{"compound": "trigonal Re2Mo2S7Se", "space_group": "P3m1", "system": "pressurized to 1 GPa", "method": "rVV10", "density of states within about 0.4 eV of the Fermi level [states/eV per atom]": 0.558}
{"compound": "Mg2GdLi", "space_group": "I4/mmm", "system": "on the lattice of Mg2GdAg", "method": "PBEsol", "density of states within about 0.4 eV of the Fermi level [states/eV per atom]": 0.930, "largest spin moment on one atom [μB]": 6.989}
{"compound": "hexagonal Ta2Sr3O3S4", "space_group": "P6_3", "system": "constrained to the Ba3Ta2O3S4 lattice", "method": "optB86b-vdW", "density of states within about 0.4 eV of the Fermi level [states/eV per atom]": 0.289}
{"compound": "trigonal Al6RhAgW4", "space_group": "P-3m1", "method": "rSCAN", "density of states within about 0.4 eV of the Fermi level [states/eV per atom]": 0.340}
{"compound": "tetragonal ZnCu2Mn", "space_group": "P4/mmm", "method": "r2SCAN", "density of states within about 0.4 eV of the Fermi level [states/eV per atom]": 0.420, "largest spin moment on one atom [μB]": 3.732}
{"compound": "monoclinic Zn3Sn3SeTe5", "space_group": "P2/m", "system": "constrained to the Pb3Zn3SeTe5 lattice", "method": "LDA", "density of states within about 0.4 eV of the Fermi level [states/eV per atom]": 0.257}
{"compound": "orthorhombic Nb7C2N5", "space_group": "Immm", "system": "biaxially strained by +1% in the (010) plane", "method": "SCAN+rVV10", "density of states within about 0.4 eV of the Fermi level [states/eV per atom]": 0.411}
{"compound": "orthorhombic Fe6NiGe6", "space_group": "Immm", "method": "PBEsol", "density of states within about 0.4 eV of the Fermi level [states/eV per atom]": 0.841, "spin polarisation near the Fermi level [%]": -50.45, "largest spin moment on one atom [μB]": 1.490}
{"compound": "trigonal Ni7PdGe4", "space_group": "P-3m1", "method": "r2SCAN+rVV10", "density of states within about 0.4 eV of the Fermi level [states/eV per atom]": 0.512}
{"compound": "Sn6Cd2TeSe7", "space_group": "I4/mmm", "system": "on the lattice of Sn6Ge2TeSe7", "method": "PBEsol", "density of states within about 0.4 eV of the Fermi level [states/eV per atom]": 0.183}
{"compound": "monoclinic Cu5Ni2", "space_group": "C2/c", "method": "vdW-DF2", "density of states within about 0.4 eV of the Fermi level [states/eV per atom]": 0.674}
{"compound": "ScMn6Al2Ge4", "space_group": "P-6m2", "system": "spins alternating (10-11) planes", "method": "TASK", "density of states within about 0.4 eV of the Fermi level [states/eV per atom]": 0.539, "largest spin moment on one atom [μB]": 3.008}